First-principles data

Crystal; Symmetry; Method; r2SCAN-calculated ε_inf; experiment
LiBaCuGeSe4; I-4; r2SCAN; 6.68; -
magnesium cyanamide (MgCN2); Pnma, No. 62; r2SCAN; 3.33; -
NbVO5; P4/n, No. 85; r2SCAN; 5.03; -
rocksalt magnesium sulphide; -; r2SCAN; 4.90; electronic permittivity 5.1 (rock salt)
phosphorus oxynitride (PON); P-6, No. 174; r2SCAN; 2.74; -
sodium antimonate (NaSbO3); Ima2, No. 46; r2SCAN; 2.81; -